First-principles data

hybrid DFT (HSE06) predicts that V6Cr5Ga (space group Immm) has a near-Fermi-level density of states (DOS, window half-width ≈ 0.4 eV) of 0.640 states/eV per atom. DFT (PBEsol) gives MnNi5Ga6 (space group Immm) (-1% biaxial strain in the (001) plane) (remark: not the ground state) a magnetic moment of 0.13 Bohr magnetons per atom. In experiments on HgS (P3221), the band gap is 2.1 eV (red HgS). GW (G₀W₀@r2SCAN) gives cinnabar (HgS) a theoretical E_gap of 2.78 eV. hybrid DFT (HSE06) gives Li2CrBr4 (space group C2/m) (+0.8% biaxial strain in the (010) plane) a hole effective mass m_h* harmonically averaged over directions of 2.554 m_0, a max. atomic spin moment m_s of 3.741 μB, a total energy per atom referenced to zero strain of 0.264 meV per atom and a mean in-plane stress σ_∥ (positive = tensile) of 0.240 GPa.